{"compound": "Ti2GaB6", "space_group": "R-3m", "method": "hybrid DFT (HSE06)", "elastic constant C33 [GPa]": 410.2, "elastic constant C44 [GPa]": 154.7, "Hill-averaged Poisson ratio": 0.192, "isotropic aggregate V_P [km/s]": 9.880, "v_t (polycrystal) [km/s]": 6.101, "Debye temperature from elastic wave velocities [K]": 977.1}